Simulation summary

According to r2SCAN, AlCFeMn<sub>2</sub> (P4/mmm, No. 123) has a C11 of 270 GPa, a C12 of 47.3 GPa, a C13 of 70.6 GPa, a C33 of 319 GPa, a C44 of 74.4 GPa and a C66 of 56.3 GPa.

At the r2SCAN level, Pr<sub>3</sub>Tl<sub>5</sub> (Cmcm, No. 63) shows a C44 of 20.4 GPa, a C55 of 26.3 GPa and a C66 of 24.4 GPa.

According to r2SCAN, CCoFeGe<sub>2</sub>La<sub>2</sub> (Cm, No. 8) has a C46 of 8.1 GPa.

According to r2SCAN, Ga<sub>2</sub>Mg<sub>3</sub>Pd<sub>2</sub> (R-3m, No. 166) has a C11 of 182 GPa, a C12 of 93.8 GPa, a C13 of 35.0 GPa, a C33 of 128 GPa, a C44 of 33.3 GPa and a C14 of 3.8 GPa.

At the r2SCAN level, AgGaGe<sub>2</sub>O<sub>6</sub> (C2/c, No. 15) shows a C46 of 5.6 GPa.

According to r2SCAN, AuEuGe (Imm2, No. 44) has a C44 of 41.1 GPa, a C55 of 52.1 GPa and a C66 of 36.4 GPa.

At the r2SCAN level, GaHf<sub>3</sub>Mn<sub>2</sub> (P4/mmm, No. 123) shows a C11 of 273 GPa, a C12 of 87.1 GPa, a C13 of 101 GPa, a C33 of 237 GPa, a C44 of 66.6 GPa and a C66 of 72.8 GPa.

At the r2SCAN level, Co<sub>7</sub>Si (Fm-3m, No. 225) shows a C11 of 255 GPa, a C12 of 180 GPa and a C44 of 147 GPa.